r2SCAN run on Ta3C2N in P63/mmc finished: volume = 11.1 Å³ per atom
r²SCAN+U+rVV10 run on Mn3ZnF8 in C222 finished: volume = 14.1 Å³ per atom
r2SCAN run on PtHfGe in Pnma finished: volume = 16.8 Å³ per atom
PBE+U run on Fe4La2Sr2O11 in Amm2 finished: volume = 13.0 Å³ per atom
PBE run on LaCoSn in Pnma, no spin finished: volume = 22.2 Å³ per atom
r²SCAN+U run on VNbF7 in Cmcm finished: volume = 13.8 Å³ per atom
r2SCAN run on Mn2Co2C in P4/mmm finished: volume = 11.2 Å³ per atom
r²SCAN+rVV10 run on TlHgF2 in P4/nmm finished: volume = 19.0 Å³ per atom
r2SCAN run on IrIn4 in P4/mmm finished: volume = 24.5 Å³ per atom
r2SCAN run on CuGe4P3 in C2221 finished: volume = 20.0 Å³ per atom
HSE06 run on MoLi2N2 in P-3m1 finished: volume = 8.7 Å³ per atom
r2SCAN run on RhSrH7 in R3m, spin polarisation off finished: volume = 11.8 Å³ per atom
HSE06 run on Cu2TiO3 in C2/m finished: volume = 12.6 Å³ per atom
PBE run on SnRh3B in Pm-3m finished: volume = 14.2 Å³ per atom
r²SCAN+rVV10 run on MnCaLi3N3 in R-3 finished: volume = 10.7 Å³ per atom
r2SCAN run on SnScCsO4 in C2/m finished: volume = 17.8 Å³ per atom